First-principles data

compound  space group  system  method  remark  isotropic hyperfine coupling constant a_iso for ¹¹⁵In [MHz]  axial hyperfine parameter b for indium-115 (with A∥ = a + 2b) [MHz]
bixbyite indium oxide  -  substitutional Ir on the In site, charge +2, spin 1, on the In site with 6 O at a mean 2.18 Å, about Ci symmetry, nucleus: In with 6 O at 2.10 to 2.37 Å, 3.37 Å from the atom with the most spin, mean of 2 alike  PBEsol on HSE06 geometries  the isotropic part lacks core polarization  76.4  4.43
zinc-blende indium phosphide  No. 216  B-H pair (B_In–Hᵢ), charge 0, spin 1/2, about C3v symmetry, nucleus: In with 4 P at 2.54 to 2.55 Å, 2.54 Å from the atom with the most spin, mean of 3 alike  DD-PBE0 on HSE06 geometries  this charge is never the stable one; the isotropic part lacks core polarization  -69.0  -1.42